reaction of [Rh(H<sub>2</sub>O)<sub>6</sub>]³⁺ with NH<sub>2</sub>OH in water to yield [Rh(NH<sub>2</sub>OH)(H<sub>2</sub>O)<sub>5</sub>]³⁺ and H<sub>2</sub>O, ligand, in any protonation state: hydroxylamine
functional: ωB97M-V/SMD//B3LYP-D4 with no outer waters
remark: this method missed its lab check; the method's mean absolute error on like measurements is 9.3 log units
decadic logarithm of the complexation constant at 25 °C: 11.9
standard Gibbs energy of reaction (Δ<sub>r</sub>G°) at 25 °C: -68.2 kJ mol⁻¹

the aqueous equilibrium [Au(C3H4N2)(OH)] + C3H3N2⁻ ⇌ [Au(C3H3N2)2]⁻ + H2O, ligand, in any protonation state: imidazole
functional: LC-ωPBE-D3(BJ)/SMD//B3LYP-D4 with no outer waters
remark: the same calculation in ωB97M-V/SMD missed its lab check; the method's mean absolute error on like measurements is 10.4 log units
decadic logarithm of the complexation constant at 25 °C: 10.6

the aqueous equilibrium [Rh(H2O)6]³⁺ + C2H3N3 ⇌ [Rh(C2H3N3)(H2O)5]³⁺ + H2O, ligand, in any protonation state: 1,2,4-triazole
functional: r²SCAN-D4/SMD//B3LYP-D4 with no outer waters
remark: the same calculation in ωB97M-V/SMD missed its lab check; the method's mean absolute error on like measurements is 10.1 log units
decadic logarithm of the complexation constant at 25 °C: 11.2

binding of C<sub>2</sub>O<sub>4</sub>²⁻ to [Ce(C<sub>2</sub>O<sub>4</sub>)(H<sub>2</sub>O)<sub>7</sub>]⁺ in water to give [Ce(C<sub>2</sub>O<sub>4</sub>)<sub>2</sub>(H<sub>2</sub>O)<sub>4</sub>]⁻ and 3 H<sub>2</sub>O, ligand, in any protonation state: oxalate
functional: r²SCAN-D4/SMD//B3LYP-D4 with 12 explicit outer waters
remark: the same calculation in ωB97M-V/SMD missed its lab check; the method's mean absolute error on like measurements is 2.9 log units; Ce's f orbital was held fixed, which can move it by several kJ/mol
decadic logarithm of the complexation constant at 25 °C: 3.7

[Ce(H<sub>2</sub>O)<sub>8</sub>]³⁺(aq) + C<sub>7</sub>H<sub>3</sub>NO<sub>4</sub>²⁻(aq) ⇌ [Ce(C<sub>7</sub>H<sub>3</sub>NO<sub>4</sub>)(H<sub>2</sub>O)<sub>6</sub>]⁺(aq) + 2 H<sub>2</sub>O, ligand, in any protonation state: dipicolinate
functional: r²SCAN-D4/SMD//B3LYP-D4 with no outer waters
remark: the same calculation in ωB97M-V/SMD missed its lab check; the method's mean absolute error on like measurements is 10.1 log units; Ce's f orbital was held fixed, which can move it by several kJ/mol
decadic logarithm of the complexation constant at 25 °C: 20.7

[Ba(H<sub>2</sub>O)<sub>9</sub>]²⁺(aq) + Br⁻(aq) ⇌ [BaBr(H<sub>2</sub>O)<sub>7</sub>]⁺(aq) + 2 H<sub>2</sub>O
functional: LC-ωPBE-D3(BJ)/SMD//B3LYP-D4 with no outer waters
remark: the same calculation in ωB97M-V/SMD missed its lab check; the method's mean absolute error on like measurements is 10.4 log units
decadic logarithm of the complexation constant at 25 °C: 4.5

the aqueous equilibrium [In(C6H4O2)2(H2O)2]⁻ + C6H4O2²⁻ ⇌ [In(C6H4O2)3]³⁻ + 2 H2O, ligand, in any protonation state: catecholate
functional: ωB97M-V/SMD//B3LYP-D4 with 12 explicit outer waters
remark: this method missed its lab check; the method's mean absolute error on like measurements is 2.5 log units
decadic logarithm of the complexation constant at 25 °C: 12.0
standard Gibbs energy of reaction (Δ<sub>r</sub>G°) at 25 °C: -68.4 kJ mol⁻¹

the aqueous equilibrium [Rh(NH3)2(H2O)4]³⁺ + NH3 ⇌ [Rh(NH3)3(H2O)3]³⁺ + H2O
functional: r²SCAN-D4/SMD//B3LYP-D4 with no outer waters
remark: the same calculation in ωB97M-V/SMD missed its lab check; the method's mean absolute error on like measurements is 10.1 log units
decadic logarithm of the complexation constant at 25 °C: 12.6

the aqueous equilibrium [Sc(H2O)7]³⁺ + Br⁻ ⇌ [ScBr(H2O)5]²⁺ + 2 H2O
functional: ωB97M-V/SMD//B3LYP-D4 with no outer waters
remark: this method missed its lab check; the method's mean absolute error on like measurements is 9.3 log units
decadic logarithm of the complexation constant at 25 °C: 5.4
standard Gibbs energy of reaction (Δ<sub>r</sub>G°) at 25 °C: -30.7 kJ mol⁻¹

the aqueous equilibrium [Cu(C2H8N2)2(H2O)2]²⁺ + C2H8N2 ⇌ [Cu(C2H8N2)3]²⁺ + 2 H2O, ligand, in any protonation state: ethylenediamine
functional: PBE0-D3(BJ)/SMD//B3LYP-D4 with no outer waters
remark: the same calculation in ωB97M-V/SMD missed its lab check; the method's mean absolute error on like measurements is 10.0 log units
decadic logarithm of the complexation constant at 25 °C: 2.4

aqueous-phase ligand substitution [Co(C<sub>2</sub>H<sub>4</sub>NO<sub>2</sub>)(H<sub>2</sub>O)<sub>4</sub>]²⁺ + C<sub>2</sub>H<sub>4</sub>NO<sub>2</sub>⁻ → [Co(C<sub>2</sub>H<sub>4</sub>NO<sub>2</sub>)<sub>2</sub>(H<sub>2</sub>O)<sub>2</sub>]⁺ + 2 H<sub>2</sub>O, ligand, in any protonation state: glycinate
functional: PBE0-D3(BJ)/SMD//B3LYP-D4 with no outer waters
remark: the same calculation in ωB97M-V/SMD missed its lab check; the method's mean absolute error on like measurements is 10.0 log units
decadic logarithm of the complexation constant at 25 °C: 25.1

the aqueous equilibrium [Ce(H2O)8]³⁺ + C6H5O3⁻ ⇌ [Ce(C6H5O3)(H2O)6]²⁺ + 2 H2O, ligand, in any protonation state: maltolate
functional: ωB97M-V/SMD//B3LYP-D4 with no outer waters
remark: this method missed its lab check; the method's mean absolute error on like measurements is 9.3 log units
decadic logarithm of the complexation constant at 25 °C: 15.1
standard Gibbs energy of reaction (Δ<sub>r</sub>G°) at 25 °C: -86.0 kJ mol⁻¹

aqueous equilibrium [Bi(H<sub>2</sub>O)<sub>8</sub>]³⁺ + C<sub>10</sub>H<sub>12</sub>N<sub>2</sub>O<sub>8</sub>⁴⁻ ⇌ [Bi(C<sub>10</sub>H<sub>12</sub>N<sub>2</sub>O<sub>8</sub>)(H<sub>2</sub>O)<sub>2</sub>]⁻ + 6 H<sub>2</sub>O, ligand, in any protonation state: ethylenediaminetetraacetate
functional: PBE0-D3(BJ)/SMD//B3LYP-D4 with no outer waters
remark: the same calculation in ωB97M-V/SMD missed its lab check; the method's mean absolute error on like measurements is 10.0 log units
decadic logarithm of the complexation constant at 25 °C: 59.6

aqueous-phase ligand substitution [Cu(H<sub>2</sub>O)<sub>6</sub>]²⁺ + C<sub>5</sub>H<sub>8</sub>NO<sub>2</sub>⁻ → [Cu(C<sub>5</sub>H<sub>8</sub>NO<sub>2</sub>)(H<sub>2</sub>O)<sub>3</sub>]⁺ + 3 H<sub>2</sub>O, ligand, in any protonation state: L-prolinate
functional: r²SCAN-D4/SMD//B3LYP-D4 with 12 explicit outer waters
remark: the same calculation in ωB97M-V/SMD missed its lab check; the method's mean absolute error on like measurements is 2.9 log units
decadic logarithm of the complexation constant at 25 °C: 14.5

aqueous equilibrium [Ce(H<sub>2</sub>O)<sub>8</sub>]³⁺ + P<sub>2</sub>O<sub>7</sub>⁴⁻ ⇌ [Ce(P<sub>2</sub>O<sub>7</sub>)(H<sub>2</sub>O)<sub>6</sub>]⁻ + 2 H<sub>2</sub>O, ligand, in any protonation state: pyrophosphate
functional: ωB97M-V/C-PCM//B3LYP-D4 with no outer waters
remark: the same calculation in ωB97M-V/SMD missed its lab check
decadic logarithm of the complexation constant at 25 °C: 51.4

aqueous-phase ligand substitution [Ge(H<sub>2</sub>O)<sub>4</sub>]²⁺ + C<sub>2</sub>H<sub>3</sub>O<sub>2</sub>⁻ → [Ge(C<sub>2</sub>H<sub>4</sub>O<sub>2</sub>)(OH)(H<sub>2</sub>O)]⁺ + 2 H<sub>2</sub>O, ligand, in any protonation state: acetate
functional: LC-ωPBE-D3(BJ)/SMD//B3LYP-D4 with no outer waters
remark: the same calculation in ωB97M-V/SMD missed its lab check; the method's mean absolute error on like measurements is 10.4 log units
decadic logarithm of the complexation constant at 25 °C: 18.5